Calculated properties

perovskite BaZrO₃ supercell of 8 formula units with 2 Ba replaced by La and another 1 Ba removed, configuration: lowest-energy found, stress: none, space group: Pm
functional: r²SCAN+rVV10
remark: not checked against measurements
mean La–X distance (X = bonded atom): 2.681 Å
minimum La bond distance d_min: 2.487 Å
effective coordination number of La: 9.3
maximum displacement of lanthanum atoms from their ideal sites: 0.18 Å
mean Ba–X distance (X = bonded atom): 2.881 Å
minimum Ba bond distance d_min: 2.662 Å

perovskite SrZrO₃ supercell of 8 formula units with 2 Sr replaced by La and another 1 Sr removed, configuration: lowest-energy found, stress: none, space group: Pm
functional: r²SCAN+rVV10
remark: not checked against measurements
mean La–X distance (X = bonded atom): 2.588 Å
minimum La bond distance d_min: 2.434 Å
effective coordination number of La: 8.2
maximum displacement of lanthanum atoms from their ideal sites: 0.24 Å
mean Sr–X distance (X = bonded atom): 2.659 Å
minimum Sr bond distance d_min: 2.474 Å